Calculated properties

formula; space group; system; measured; functional; remark; surface energy [J/m2]
Cs2Ga2As2O; C2/m, no. 12; (110) surface plane, 3.8 Å film; -; MACE-MPA-0 (machine-learned potential); -; 0.28
Ta3Nb8; C2/m, no. 12; (001) surface plane, 12.4 Å film; -; HSE12; doubtful: it includes the strain energy of another functional's geometry; 2.75
LaRu2GeSi; I4mm, no. 107; (100) surface plane, 6.3 Å film; -; r²SCAN; -; 2.02
BaMoSbO6; P312, no. 149; (11-20) surface plane, 5.4 Å film; -; r²SCAN+D3(BJ)-ATM; -; 0.69
Ti6RuFe; I4/mmm, no. 139; (100) surface plane, 8.5 Å film; -; HSE06; doubtful: it includes the strain energy of another functional's geometry; 2.11
CsAuTeSe2; C2/c, no. 15; (001) surface plane, 7.3 Å film; -; PET-OMat-S (machine-learned potential); -; 0.05
Mg3ZnO4; Imm2; (100) surface, 7.0 Å film; -; HISS; doubtful: it includes the strain energy of another functional's geometry; 1.29
AuAg; Imma; (001) surface, 14.2 Å film; -; PBEsol; -; 1.16
Ag2PbBr4; C2/m, no. 12; (110) surface plane, 12.7 Å film; -; LDA; doubtful: it includes the strain energy of another functional's geometry; 0.18
BaYCuSe3; P21/m; (010) surface, 4.1 Å film; -; vdW-DF-C09; doubtful: it includes the strain energy of another functional's geometry; 0.77
CoCu; R-3m; (11-20) surface, 6.2 Å film; -; PBEsol; -; 2.42
VWSn; I4/mmm, no. 139; (110) surface plane, 8.9 Å film; -; r²SCAN; doubtful; 1.77
MgCd3SSe3; Cm; (010) surface, 4.2 Å film; -; PBEsol; -; 0.32
GaSn2Sb; I-42d, no. 122; (110) surface plane, 6.7 Å film; -; MS-B86bl; doubtful: it includes the strain energy of another functional's geometry; 0.49
KScS2; R-3m, no. 166; (11-20) surface plane, 9.5 Å film; -; PET-OMAD-S+D3(BJ) (machine-learned potential); -; 0.98
CoNi3; R-3m, no. 166; (11-20) surface plane, 6.1 Å film; -; r²SCAN; -; 2.52
Ti5Ru3; P4/mmm, no. 123; (110) surface plane, 8.6 Å film; -; r²SCAN; -; 2.37
Pt7Pd2; P-31m, no. 162; (0001) surface plane, 6.8 Å film; -; EAM (force field); -; 2.41
LaYBC2; I4mm, no. 107; (100) surface plane, 7.5 Å film; -; PET-OMat-S (machine-learned potential); doubtful: the cells may differ in a second way, such as a distortion that only some of them made, so their differences needn't come from the stated change; 1.04
ZrIrPtZn; I-4m2, no. 119; (100) surface plane, 8.2 Å film; -; BLYP; doubtful: it includes the strain energy of another functional's geometry; 1.66
Pu2Ni2Sn; P4/mbm, no. 127; (100) surface plane, 7.0 Å film; -; PBEsol; not the ground state; 1.50
RaCd2Sb2; P-3m1, no. 164; (10-11) surface plane, 11.1 Å film; -; HSE06; -; 0.27
LaIrRhSnP; P4/nmm; (100) surface, 6.2 Å film; -; r²SCAN+SOC; -; 1.12
Sr2PdO4; Pbam, no. 55; (010) surface plane, 14.6 Å film; -; PBEsol; -; 1.47
Sn2SiGe2; C2/m; (010) surface, 5.7 Å film; -; PBEsol; -; 0.61
metallic silver; -; (311) surface plane, 12.2 Å film; Ag (Fm-3m): mean surface energy = 1.14 J/m² (crystal-vapour); PET-OMat-S (machine-learned potential); -; 0.83
Ag4Cu3; C2/m; (110) surface, 10.9 Å film; -; r²SCAN+SOC; -; 1.27
BaAg2Sb2; P4/nmm; (110) surface, 7.2 Å film; -; optB88-vdW; doubtful: it includes the strain energy of another functional's geometry; 0.64
Ti3TaIn2; P4/mmm, no. 123; (110) surface plane, 9.3 Å film; -; PET-OMat-S (machine-learned potential); -; 1.52
Au5Ag4In2; Pbam; (100) surface, 10.5 Å film; -; HSE06; doubtful: it includes the strain energy of another functional's geometry; 0.81
Mg4ZnGa; P4/mmm, no. 123; (110) surface plane, 6.9 Å film; -; vdW-DF-C09; doubtful: it includes the strain energy of another functional's geometry; 0.97
Fe4CoPt3; I4/mmm; (100) surface, 3.8 Å film; -; HSE06; doubtful: it includes the strain energy of another functional's geometry; 1.93